First-principles data

According to DFT-r2SCAN, tetragonal Ca<sub>2</sub>IrGe<sub>2</sub> (P4/mbm) has a magnitude of e²qQ/h at the Ir site of 602 MHz and a max. NQR freq. (Ir) of 301 MHz.

According to DFT-r2SCAN, NaHg2F5 (Cmcm) has a magnitude of e²qQ/h at the Hg site of 90.8 MHz and a max. NQR freq. (Hg) of 47.9 MHz.

At the DFT-r2SCAN level, NiIrIn2 (P4/mmm) shows a magnitude of e²qQ/h at the Ir site of 111 MHz and a max. NQR freq. (Ir) of 55.4 MHz.

According to r²SCAN+rVV10, triclinic BaIr<sub>2</sub>F<sub>12</sub> (P-1) has a magnitude of e²qQ/h at the Ir site of 816 MHz and a max. NQR freq. (Ir) of 408 MHz.

According to DFT-r2SCAN, triple perovskite NaBa<sub>3</sub>Os<sub>2</sub>O<sub>9</sub> has a magnitude of e²qQ/h at the Os site of 112 MHz and a max. NQR freq. (Os) of 55.9 MHz.

At the DFT-r2SCAN level, La6CuIn2 (P-62m) shows a magnitude of e²qQ/h at the In site of 286 MHz and a max. NQR freq. (In) of 47.7 MHz.

At the DFT-r2SCAN level, orthorhombic Nb<sub>2</sub>Au (Fmmm) shows a magnitude of e²qQ/h at the Au site of 247 MHz and a max. NQR freq. (Au) of 132 MHz.

At the r²SCAN+U level, trigonal ZnCoIrO<sub>6</sub> (P-31c) shows a magnitude of e²qQ/h at the Co site of 4.44 MHz, a max. NQR freq. (Co) of 0.938 MHz, an EFG tensor eigenvalue V<sub>zz</sub> for Ir of 10.4 ×10²¹ V/m², a (V<sub>xx</sub> − V<sub>yy</sub>)/V<sub>zz</sub> at the Ir site of 0.11, a magnitude of e²qQ/h at the Ir site of 205 MHz and a max. NQR freq. (Ir) of 103 MHz.

According to DFT-r2SCAN, tetragonal ZrIrAl<sub>5</sub> (P4/mmm) has a magnitude of e²qQ/h at the Ir site of 153 MHz and a max. NQR freq. (Ir) of 76.3 MHz.

At the DFT-r2SCAN level, monoclinic Sc<sub>2</sub>Pd<sub>3</sub>Au<sub>2</sub> (C2/m) shows a magnitude of e²qQ/h at the Au site of 126 MHz and a max. NQR freq. (Au) of 70.4 MHz.

At the DFT-r2SCAN level, rhombohedral Zr<sub>2</sub>Ir<sub>3</sub>Ge (R-3m) shows a magnitude of e²qQ/h at the Ir site of 298 MHz and a max. NQR freq. (Ir) of 160 MHz.

At the DFT-r2SCAN level, monoclinic La<sub>8</sub>RuIr<sub>2</sub>Pd (P2/m) shows a magnitude of e²qQ/h at the Ir site of 297 MHz and a max. NQR freq. (Ir) of 169 MHz.

At the DFT-r2SCAN level, MnIrS3 (R-3) shows a magnitude of e²qQ/h at the Ir site of 74.1 MHz and a max. NQR freq. (Ir) of 37.0 MHz.

At the DFT-r2SCAN level, Na2IrAgH6 (P-3m1) shows a magnitude of e²qQ/h at the Ir site of 239 MHz and a max. NQR freq. (Ir) of 119 MHz.

According to DFT-r2SCAN, trigonal RbOsTeO<sub>6</sub> (P312) has a magnitude of e²qQ/h at the Os site of 181 MHz and a max. NQR freq. (Os) of 91.0 MHz.

At the DFT-r2SCAN level, CuAu2Zn6 (Immm) shows a magnitude of e²qQ/h at the Au site of 224 MHz and a max. NQR freq. (Au) of 116 MHz.